DFT results

Q: What does r2SCAN on HSE06 geometries give for a complex of a zirconium-for-hafnium substitution and an yttrium-for-hafnium substitution in monoclinic hafnium oxide [P21/c] (charge +1, spin 1, about C1 symmetry, nucleus: Hf with 7 O at 2.08 to 2.15 Å, 2.15 Å from the atom with the most spin) (remark: the isotropic part lacks core polarization)?
A: The Hf-177 isotropic HFCC is -19.4 MHz and the axial part (A∥ − A_iso)/2 of the ¹⁷⁷Hf hyperfine tensor is -0.13 MHz.

Q: What does r2SCAN on HSE06 geometries give for a complex of an oxygen self-interstitial and a tungsten-for-hafnium substitution in HZO [Pc] (polar orthorhombic phase, Hf and Zr in alternate (001) planes, charge -1, spin 1/2, about C1 symmetry, nucleus: Hf with 7 O at 2.07 to 2.26 Å, 3.6 Å from the atom with the most spin) (remark: hardly checked against measurements for such a metal; the isotropic part lacks core polarization)?
A: The Hf-177 isotropic HFCC is 9.26 MHz and the axial part (A∥ − A_iso)/2 of the ¹⁷⁷Hf hyperfine tensor is 0.51 MHz.